DFT results

* Li₂ZrN₂ [P-3m1], gap: HSE06, wavelength: 589, thickness: 500: r2SCAN with independent particles and HSE06's gap, at 589 nm refractive index at 589 nm, if that lies below the direct gap 2.69, birefringence at 589 nm, if that lies below the direct gap 0.343
* Sr₂Ti₃O₈ [C2/m], gap: HSE06, wavelength: 589, thickness: 500: r2SCAN with independent particles and HSE06's gap, at 589 nm refractive index at 589 nm, if that lies below the direct gap 2.09, birefringence at 589 nm, if that lies below the direct gap 0.139
* Li₂Ta₄O₁₁ [R-3c], gap: own, wavelength: 589, thickness: 500: r2SCAN with independent particles and r2SCANh's gap, at 589 nm refractive index at 589 nm, if that lies below the direct gap 2.15, birefringence at 589 nm, if that lies below the direct gap 0.077
* thortveitite (Sc2Si2O7) [C2/m], gap: HSE06, wavelength: 589, thickness: 500: r2SCAN with independent particles and HSE06's gap, at 589 nm refractive index at 589 nm, if that lies below the direct gap 1.776, birefringence at 589 nm, if that lies below the direct gap 0.062
* Tl₃F₅ [Pnma], gap: G0W0, wavelength: 589, thickness: 500: r2SCAN with independent particles and G0W0's gap, at 589 nm refractive index at 589 nm, if that lies below the direct gap 1.816, birefringence at 589 nm, if that lies below the direct gap 0.011
* γ-Ca₂SiO₄, gap: HSE06, wavelength: 589, thickness: 500: r2SCAN with independent particles and HSE06's gap, at 589 nm refractive index at 589 nm, if that lies below the direct gap 1.668, birefringence at 589 nm, if that lies below the direct gap 0.008
* InGaSe₃ [P6₁], gap: own, wavelength: 589, thickness: 500: r2SCAN with independent particles and r2SCANh's gap, at 589 nm refractive index at 589 nm, if that lies below the direct gap 2.781, birefringence at 589 nm, if that lies below the direct gap 0.049